Relaxed structures from a DFT study of Pt(MeCp)Me3 adsorbed on hydroxylated hexagonal La2O3(0001), with 10.0 OH per nm²

They can include metastable forms and reference structures, such as a clean host or a free molecule. Learned potentials proposed many of the starting structures, and made any amorphous part.

A slab (C9H28La36O60Pt), relaxed in r2SCAN+rVV10 with the first 45 atoms held:
134
Lattice="11.7859 0 0 -5.893 10.2069 0 0 0 33" pbc="T T F"
O 1.963 1.134 5
O 5.891 1.134 5
O 9.82 1.134 5
O -0.001 4.536 5
O 3.927 4.536 5
O 7.856 4.536 5
O -1.966 7.938 5
O 1.963 7.938 5
O 5.891 7.938 5
La -0.001 2.267 5.603
La 3.928 2.267 5.603
La 7.856 2.267 5.603
La -1.965 5.67 5.603
La 1.963 5.67 5.603
La 5.892 5.67 5.603
La -3.93 9.072 5.603
La -0.001 9.072 5.603
La 3.928 9.072 5.603
O 3.926 0 7.106
O 7.855 0 7.106
O 11.784 0 7.106
O 1.962 3.402 7.106
O 5.891 3.402 7.106
O 9.82 3.402 7.106
O -0.002 6.805 7.106
O 3.926 6.805 7.106
O 7.855 6.805 7.106
La 1.96 1.131 8.585
La 5.888 1.131 8.585
La 9.817 1.131 8.585
La -0.005 4.533 8.585
La 3.924 4.533 8.585
La 7.853 4.533 8.585
La -1.969 7.936 8.585
La 1.96 7.936 8.585
La 5.888 7.936 8.585
O -0.004 2.265 9.241
O 3.924 2.265 9.241
O 7.853 2.265 9.241
O -1.968 5.668 9.241
O 1.96 5.668 9.241
O 5.889 5.668 9.241
O -3.933 9.07 9.241
O -0.004 9.07 9.241
O 3.924 9.07 9.241
O 5.878 1.045 11.009
O 1.891 1.162 11.045
O 9.892 1.178 11.043
O 5.882 7.941 10.961
O 3.971 4.568 11.105
O 7.778 4.57 11.082
O -1.912 7.879 11.117
O 1.944 7.904 11.133
O 0 4.562 11.258
La 3.909 2.214 11.676
La 7.85 2.217 11.682
La -2.068 5.634 11.749
La 5.887 5.788 11.736
La -3.959 9.071 11.744
La 0 9.07 11.663
La 3.988 9.112 11.748
La -0.006 2.252 11.796
La 2.045 5.642 11.756
O 5.851 2.762 13.215
O 2.492 3.176 13.333
O 9.182 3.252 13.335
O -4.053 7.119 13.276
O 4.043 7.304 13.325
O 6.064 9.871 13.257
O 3.642 0.124 13.415
O 8.142 0.252 13.397
H 5.863 3.642 13.672
O 0.052 8.662 14
O -1.665 5.858 14.119
O 5.823 5.179 14.223
O 1.747 5.791 14.152
O -0.115 2.361 14.344
La 1.909 1.277 14.673
La 5.895 0.767 14.764
La 8.05 4.72 14.792
La 5.911 7.813 14.753
La 9.611 1.426 14.864
La 3.678 4.56 14.887
La -1.994 8.006 14.931
La 2.117 7.987 14.896
La -0.007 4.631 15.172
O 4.141 2.217 15.737
O 7.383 2.51 15.736
O 4.351 9.444 15.784
O -4.084 9.4 15.911
O 3.912 6.601 16.236
O 7.906 6.63 16.254
O 0.057 6.875 16.283
O 1.814 3.532 16.408
O -1.925 3.638 16.385
O 1.707 9.923 16.399
H 7.504 2.231 16.65
H 3.827 9.389 16.594
O -1.085 9.626 16.589
H 4.076 2.233 16.697
H -4.084 9.065 16.814
H 0.97 9.763 17.006
H -1.817 10.049 17.044
H -0.04 7.342 17.119
H -3.852 6.736 17.208
H 3.973 6.752 17.183
H 1.978 3.406 17.346
H 9.54 3.697 17.289
H -0.222 0.646 17.383
H 2.553 0.924 17.721
H -0.33 2.328 17.898
H 5.85 8.588 17.886
C -0.294 1.296 18.26
H -2.412 8.013 18.414
C 2.223 0.922 18.748
H 6.292 7.07 18.713
H 10.55 1.076 18.766
C 6.028 8.12 18.859
C 0.869 1.095 19.166
H -3.388 6.748 19.224
C -2.92 7.728 19.34
H 5.107 8.169 19.445
H 4.11 0.636 19.923
C 3.042 0.789 19.916
Pt -4.293 9.179 19.852
H -2.177 7.655 20.136
C 0.852 1.048 20.588
C 2.199 0.869 21.049
H 6.874 6.887 21.05
H -0.024 1.161 21.209
C 7.064 7.898 21.41
H 6.176 8.264 21.927
H 2.513 0.795 22.078
H -3.877 7.879 22.099

A slab (C9H28La36O60Pt), relaxed in r2SCAN+rVV10 with the first 45 atoms held:
134
Lattice="11.7859 0 0 -5.893 10.2069 0 0 0 33" pbc="T T F"
O 1.963 1.134 5
O 5.891 1.134 5
O 9.82 1.134 5
O -0.001 4.536 5
O 3.927 4.536 5
O 7.856 4.536 5
O -1.966 7.938 5
O 1.963 7.938 5
O 5.891 7.938 5
La -0.001 2.267 5.603
La 3.928 2.267 5.603
La 7.856 2.267 5.603
La -1.965 5.67 5.603
La 1.963 5.67 5.603
La 5.892 5.67 5.603
La -3.93 9.072 5.603
La -0.001 9.072 5.603
La 3.928 9.072 5.603
O 3.926 0 7.106
O 7.855 0 7.106
O 11.784 0 7.106
O 1.962 3.402 7.106
O 5.891 3.402 7.106
O 9.82 3.402 7.106
O -0.002 6.805 7.106
O 3.926 6.805 7.106
O 7.855 6.805 7.106
La 1.96 1.131 8.585
La 5.888 1.131 8.585
La 9.817 1.131 8.585
La -0.005 4.533 8.585
La 3.924 4.533 8.585
La 7.853 4.533 8.585
La -1.969 7.936 8.585
La 1.96 7.936 8.585
La 5.888 7.936 8.585
O -0.004 2.265 9.241
O 3.924 2.265 9.241
O 7.853 2.265 9.241
O -1.968 5.668 9.241
O 1.96 5.668 9.241
O 5.889 5.668 9.241
O -3.933 9.07 9.241
O -0.004 9.07 9.241
O 3.924 9.07 9.241
O 5.879 1.05 11.011
O 1.893 1.163 11.039
O 9.887 1.175 11.048
O 5.886 7.931 10.958
O 3.974 4.567 11.101
O 7.783 4.57 11.081
O -1.913 7.883 11.118
O 1.939 7.908 11.131
O -0.004 4.561 11.264
La 3.908 2.217 11.676
La 7.85 2.221 11.686
La 5.884 5.779 11.732
La -3.964 9.078 11.739
La 0 9.075 11.664
La 3.99 9.104 11.749
La -0.001 2.246 11.794
La -2.067 5.636 11.752
La 2.047 5.648 11.754
O 5.849 2.778 13.211
O 6.018 9.858 13.222
O 2.481 3.193 13.324
O 9.185 3.258 13.347
O -4.035 7.149 13.295
O 4.054 7.243 13.295
O 3.626 0.142 13.411
O 8.132 0.254 13.413
H 5.882 3.648 13.684
O 0.025 8.675 14.001
O 1.731 5.813 14.139
O -1.669 5.859 14.125
O 5.857 5.189 14.246
O -0.091 2.342 14.338
La 1.946 1.297 14.695
La 5.905 7.809 14.718
La 5.886 0.782 14.776
La 9.634 1.429 14.846
La 8.07 4.723 14.835
La 3.685 4.601 14.857
La -2.013 8.016 14.92
La 2.086 8.003 14.916
La 0.001 4.625 15.146
O 4.164 2.277 15.707
O 7.423 2.485 15.732
O 4.257 9.384 15.695
O -4.179 9.443 15.931
O 3.888 6.601 16.261
O 7.914 6.691 16.29
O 0.065 6.878 16.278
O 1.848 3.539 16.403
O -1.915 3.675 16.375
O 1.559 9.862 16.453
H 3.97 2.292 16.649
H 4.031 9.187 16.611
O -1.21 9.677 16.556
H 7.507 2.278 16.668
H -4.133 8.919 16.736
H 0.774 9.685 16.994
H -1.96 10.099 16.983
H -0.157 0.59 17.118
H -0.03 7.276 17.148
H 7.884 6.628 17.248
H 3.846 6.673 17.218
H 9.733 3.505 17.31
H 1.837 3.531 17.364
H 8.96 0.607 17.682
C 11.165 0.937 18.032
H 5.833 7.772 17.989
C 9.775 0.948 18.321
H 2.808 8.29 18.646
H -4.632 8.512 18.941
C 6.143 8.097 18.986
C 0.08 1.368 19.206
H 1.151 1.472 19.305
H 3.807 7.128 19.567
C 3.384 8.135 19.562
C 9.616 1.39 19.678
H 6.146 7.233 19.651
Pt 4.865 9.568 19.652
H 8.678 1.517 20.198
C -0.879 1.659 20.217
H 2.72 8.239 20.421
C 5.24 8.814 21.533
C -0.587 2.161 21.589
H -0.533 3.253 21.591
H 5.017 7.749 21.598
H 6.291 8.974 21.782
H 0.368 1.782 21.955
H 4.61 9.349 22.248
H 10.421 1.866 22.293
